Computed values

When LaBiAl2O6 in Imm2 (-3% [100] uniaxial strain) is calculated with DFT (PBEsol), the volume is 10.6 Å³ per atom. We ran HSE06 hybrid DFT on Sc6AlGaSi4 in C2/m (+1.6% biaxial strain in the (001) plane) and found that its volume is 19.2 Å³ per atom.